DFT results

transition-state theory on HSE06-D3(BJ)//r2SCAN+rVV10 run on methylated a-SiO2 slab modeling SiOCH, bearing 2.8 Si-CH3 groups and 1.4 OH groups per nm², reaction O-H* + Si2Cl6 → O-SiCl3* + SiHCl3, in-plane cell area 1.45 nm², pressure of the gas 10 Pa (remark: r2SCAN+rVV10 missed its lab check on sticking probabilities; one patch of a glass that a learned potential made; the slab may have a lower form; with estimated vibrations) finished: log10 of the rate constant of the reaction from the adsorbed state in s⁻¹ (250 °C) = -3.7
transition-state theory on rev-vdW-DF2//r2SCAN+rVV10 run on bare (0001) face of ruthenium, reaction Ru(C6H6)(chd) → Ru(chd)* + C6H6* (Ru(C6H6)(chd) = (benzene)(1,3-cyclohexadiene)ruthenium) at a full inhibitor layer of butanethiol (bound by BuSH → C4H9S* + ½ H2; 5.7 per nm²), in-plane cell area 1.57 nm², pressure of the gas 10 Pa (remark: not checked against measurements; a surface atom is drawn up, over an unknown barrier; from a constrained structure, not a true saddle; the top may be a constrained point on the way into the layer; with estimated vibrations) finished: log10 of the rate constant of the reaction from the adsorbed state in s⁻¹ (250 °C) = -56.3
transition-state theory on optB88-vdW//r2SCAN+rVV10 run on amorphous Al2O3 surface with an OH density of 7.2 nm⁻², reaction O-H* + Mo(PhEt)2 → O-Mo(PhEt)(PhEt·H)* (Mo(PhEt)2 = bis(ethylbenzene)molybdenum) at a full inhibitor layer of bis(dimethylamino)dimethylsilane (bound by SiMe2(NMe2)2 + H* → SiC4H12N* + C2H7N; 1.8 per nm²), in-plane cell area 1.11 nm², pressure of the gas 10 Pa (remark: not checked against measurements; a spectator ligand has slipped on or left its metal; an unconfirmed saddle; crowded by its periodic images; one patch of a glass that a learned potential made; the slab has a lower form; with estimated vibrations) finished: log10 of the rate constant of the reaction from the adsorbed state in s⁻¹ (250 °C) = -17.1
transition-state theory on ωB97M-V//r2SCAN+rVV10 run on amorphous HfO2 with 6.7 OH per nm², reaction O-H* + Hf(NMe2)4 → O-Hf(NMe2)3* + HNMe2 (Hf(NMe2)4 = tetrakis(dimethylamido)hafnium) at a full inhibitor layer of ethanethiol (bound by EtSH + OH* → C2H5S* + H2O; 3.3 per nm²), less one molecule per cell,, 1.19 nm² cell, gas at 10 Pa (remark: not checked against measurements; an unconfirmed saddle; one patch of a glass that a learned potential made; with estimated vibrations) finished: log10 of the rate constant of the reaction from the adsorbed state in s⁻¹ (250 °C) = 10.5, log10 of the reverse rate constant in s⁻¹ (250 °C) = 10.2, log10 of the reaction probability per collision (250 °C) = 0.0
transition-state theory on rev-vdW-DF2//r2SCAN+rVV10 run on amorphous Si3N4 with surface densities of 4.3 NH2 and 4.3 NH per nm², reaction N-H* + Hf(NMe2)4 → N-Hf(NMe2)3* + HNMe2 (Hf(NMe2)4 = tetrakis(dimethylamido)hafnium) at a full inhibitor layer of butanoic acid (bound by nPrCOOH + NH2* → C4H7O2* + NH3; 4.3 per nm²), in-plane cell area 1.16 nm², pressure of the gas 10 Pa (remark: not checked against measurements; from a constrained structure, not a true saddle; its edge-sharing tetrahedra may be unusually reactive; one patch of a glass that a learned potential made; the slab has a lower form; with estimated vibrations) finished: log10 of the rate constant of the reaction from the adsorbed state in s⁻¹ (250 °C) = -41.1
transition-state theory on optB88-vdW//r2SCAN+rVV10 run on bare (111) face of copper, reaction CoCp2 → C10H9Co* + H* (by C-H scission; CoCp2 = bis(cyclopentadienyl)cobalt) at a full inhibitor layer of butanethiol (bound by BuSH → C4H9S* + ½ H2; 6.1 per nm²), in-plane cell area 1.48 nm², pressure of the gas 10 Pa (remark: not checked against measurements; a structure isn't fully relaxed; a surface atom is drawn up, over an unknown barrier; from a constrained structure, not a true saddle; includes a rearrangement of the surface; the inhibitors move aside, over an unknown barrier; with estimated vibrations) finished: log10 of the rate constant of the reaction from the adsorbed state in s⁻¹ (250 °C) = -23.5
transition-state theory on optB88-vdW//r2SCAN+rVV10 run on bare W(110), reaction MoO2Cl2 → MoO2Cl2* (between the inhibitors) at a full inhibitor layer of acetylacetone (enol) (bound by Hacac → C5H7O2* + ½ H2; 2.7 per nm²), 1.48 nm² cell, gas at 10 Pa (remark: not checked against measurements; from a constrained structure, not a true saddle; the top may be a constrained point on the way into the layer; with estimated vibrations) finished: log10 of the rate constant of the reaction from the adsorbed state in s⁻¹ (400 °C) = 8.1
transition-state theory on optB88-vdW//r2SCAN+rVV10 run on TiN(111), with a full layer of O in the places of the next N, and H on one O in three, reaction O-[C5H13O2Si]* + MoCl5 → O-MoCl4* + [C5H13O2Si]Cl at a full inhibitor layer of trimethoxy(propyl)silane (bound by Si(nPr)(OMe)3 + H* → SiC5H13O2* + CH4O; 1.8 per nm²), 1.62 nm² cell, gas at 10 Pa (remark: not checked against measurements; each molecule is taken to wait as the bound ion; the adsorbed precursor is ionized, so this holds only at about one per cell; with estimated vibrations) finished: log10 of the rate constant of the reaction from the adsorbed state in s⁻¹ (400 °C) = -3.4